Computed values

two-atom system of uncharged W and Bi in free space, putative electronic ground state; scalar-relativistic r2SCAN; energy gap between the two lowest electronic configurations found at 0.45 Å 0.80 eV; energy gap between the two lowest electronic configurations found at 1.3 Å 0.07 eV; energy gap between the two lowest electronic configurations found at 1.4 Å 0.93 eV; energy gap between the two lowest electronic configurations found at 1.5 Å 0.30 eV; energy gap between the two lowest electronic configurations found at 1.6 Å 0.75 eV; energy gap between the two lowest electronic configurations found at 2 Å 1 eV
clean Mo(110), surface Mo atom (bonded to 10 Mo, and to Br of the adsorbate; level with the adsorbate-free surface's top heavy atom; one of 6 alike) beside reacted Br2 (split into 2 × Br (on Mo)), at a coverage of 0.89/nm²; r2SCAN+rVV10 (remark: other products may be lower); smallest bonded Mo–Mo distance 2.65 Å; length of the longest molybdenum–molybdenum bond 3.16 Å; surface–adsorbate Mo–Br bond length 2.70 Å
substitutional Mg on an Ga site with added H near the amorphous HfO<sub>2</sub>/amorphous InGa<sub>3</sub>Zn<sub>2</sub>O<sub>8</sub> interface, 2.9 angstroms inside the InGa<sub>3</sub>Zn<sub>2</sub>O<sub>8</sub> (amorphous) from interface 1; TASK (remark: one site in one model; the same calculation in HSE06 missed its lab check); thermodynamic charge-state transition energy (+2/0) measured from the valence band top of amorphous InGa<sub>3</sub>Zn<sub>2</sub>O<sub>8</sub> 0.24 eV
(100)-oriented β-ZrF<sub>4</sub> surface, reaction ZrH* + 3 F* → Zr vacancy + ZrHF3(g) at a top Zr atom (originally bonded to 6 F), 1.54 nm^2 surface supercell; r2SCAN+rVV10 (remark: not checked against measurements); desorption energy (E<sub>des</sub>) of the etch product 3.33 eV
Cl on As's site in free-standing monolayer arsenene (buckled honeycomb); r2SCAN+rVV10+SOC (remark: depends on the cell's size; the same atoms are lower as another defect; such values missed their lab check); transition level ε(+1/0) measured from the VBM -0.34 eV; transition level ε(+1/0) measured down from the CBM 2.14 eV; Fermi-level position of the +1/0 charge-state transition, with the vacuum level as zero -5.89 eV
0.25 ML O(hcp)/Ru(0001)-(2×2), F atom (bonded to B, and to Ru of the surface) of intact adsorbed BF3, at a coverage of 0.99/nm²; RPBE ΔSCF on r2SCAN+rVV10 geometries (remark: not checked against measurements); F 1s CLS vs. B-bonded F in gas-phase BF<sub>3</sub> (WF of the adsorbate-free surface added) -4.77 eV
monoclinic HfO2 in P21/c, C on O's site next to Si on Hf's site, charge -2, at a 4-fold site of O, C1 symmetry, local vibrational mode: the 2nd highest of 2, shared by the defect's Si and C; DFT-r2SCAN (remark: may lie within the host's longitudinal optical band); proportion of the vibrational mode's kinetic energy localised on the carbon of the defect 0.68; proportion of the vibrational mode's kinetic energy localised on the silicon of the defect 0.14; fractional contribution to the kinetic energy of the mode from one oxygen atom located 2.77 Å from the defect carbon 0.05
SiF<sub>2</sub>CH<sub>3</sub>* → SiFCH<sub>3</sub>* + F* on Ru/Si-terminated RuSi(110) with the CsCl structure; r2SCAN+rVV10//rev-vdW-DF2 (remark: not checked against measurements); reaction energy with each species adsorbed separately 0.71 eV
Si in No. 227, Al substituting for Si at the (111) coherent twin boundary, q = -1, with respect to the same defect in the bulk; HSE06 on r2SCAN geometries (VASP) (remark: not checked against measurements); segregation energy in a hexagonally stacked layer 1.2 Å from the fault centre -0.028 eV; relative energy of the site with local cubic stacking at a distance of 2.0 Å from the middle of the fault -0.016 eV
the gas-phase dissociative ionization e⁻ + SiCl2(OH)2 → SiCl2(OH) + OH⁺ + 2 e⁻; ωB97M-V//ωB97X-D3(BJ) (remark: not checked against measurements); 0 K thermochemical threshold energy 18.66 eV
tausonite (SrTiO<sub>3</sub>), iron replacing titanium (Fe<sub>Ti</sub>); r2SCAN with HSE06 band edges (remark: a further charge may be stable; this method missed its lab check); most positive thermodynamically stable charge state 1 e; lowest stable charge state -2 e
4H-SiC in P63mc, vacancy of C, on the quasi-cubic site of C, net spin 0 μB at charge 0 and 1 μB at charge -1; HSE06 + one-dimensional multiphonon theory (remark: one charge is never the lowest (negative U); the carrier changes its orbital on the way; from an extrapolated curve; such values missed their lab check badly, and real capture can be far faster); electron trapping cross-section at 300 K, direct multiphonon mechanism, trap charge 0 before capture 7.9e-17 cm²; electron trapping cross-section at 150 K, direct multiphonon mechanism, trap charge 0 before capture 1.2e-16 cm²; electron trapping cross-section at 450 K, direct multiphonon mechanism, trap charge 0 before capture 6e-17 cm²; C<sub>n</sub> (300 K, direct multiphonon capture, defect charge q = 0 before capture) 1.5e-09 cm³/s; activation energy of the electron capture cross-section near 300 K, charge state 0 -0.02 eV